According to r2SCAN+rVV10, a Si dopant on a Sb site (Si_Sb) in AsSbSe3 (space group Pnma, No. 62) (1/8 substitution) (remark: doubtful: it includes the strain energy of another functional's geometry) has an energy of substitution of 0.76 eV.